First-principles data

Q: What does r²SCAN+rVV10 give for MgNi2Bi [P-3] (remark: the magnetic order is undecided)?
A: The magnetic moment per atom is 0.19 μ_B/atom.

Q: What does r2SCAN give for LiSrP [P-6m2]?
A: The E_f is -1.07 eV atom⁻¹.

Q: What does r²SCAN+rVV10 give for NbSe5 [Cmcm]?
A: The magnetic moment per atom is 0.00 μ_B/atom.

Q: What does r²SCAN+rVV10 give for HgCdTeSe [R3m]?
A: The atomic volume is 31.6 Å^3/atom.

Q: What does r²SCAN+U+rVV10 give for Cu2O [Pn-3m]?
A: The magnetic moment per atom is 0.00 μ_B/atom.

Q: What does r²SCAN+rVV10 give for Ga2GeTe4 [P1]?
A: The calculated energy band gap is 0.67 eV.

Task: estimate the diffusion Monte Carlo on cohesion (with LDA's fixed nodes) result for Cs5CBr4 [P-1].
Answer: DMC cohesive energy 3.31 eV atom⁻¹

Q: What does r2SCAN give for TiTa2W2B4C3 (20-23) [P-6m2]?
A: The specific surface energy is 3.58 J/m^2.

Task: estimate the r2SCAN result for RuSi2O6 [P21].
Answer: atomic volume 11.9 Å^3/atom

Q: What does r²SCAN+D4 give for La2I2Br [C2/m]?
A: The atomic volume is 39.4 Å^3/atom.

Task: estimate the r2SCAN result for Y3Rh2Ge [Cmcm].
Answer: volumetric mass density 6.91 g/cm^3, signed distance to the hull of all other phases (positive above) 59 meV per atom, cohesive energy 5.40 eV atom⁻¹ and electronic DOS g(E_F) 0.54 per eV per atom

Q: What does r2SCAN give for HfFe4Si2 [Pnnm]?
A: The bulk modulus K is 165 GPa.

Task: estimate the r²SCAN+rVV10 result for GaSnTe [R-3m].
Answer: shear modulus μ 16 GPa and modulus of elasticity in tension 40 GPa

Q: What does r2SCAN give for BaIr5B3 [P1]?
A: The volumetric mass density is 13.37 g/cm^3, the signed distance to the hull of all other phases (positive above) is 121 meV per atom, the cohesive energy is 6.54 eV atom⁻¹ and the electronic DOS g(E_F) is 0.61 per eV per atom.

Q: What does r²SCAN+rVV10 give for Ge3Se7 [C2221]?
A: The magnetic moment per atom is 0.00 μ_B/atom.

Q: What does r²SCAN+rVV10 give for TiGeNbTe4 [P-1]?
A: The volumetric mass density is 6.52 g/cm^3, the signed distance to the hull of all other phases (positive above) is 33 meV per atom, the cohesive energy is 4.28 eV atom⁻¹ and the electronic DOS g(E_F) is 0.20 per eV per atom.